We ran RPA@r²SCAN on cubic PbHfS3 (lead hafnium sulfide) in Pm-3m and found that its heat of formation is -1.15 eV/atom.
We ran HSE06 on CeRuAsO in P4/nmm (remark: doubtful) and found that its heat of formation is -2.22 eV/atom.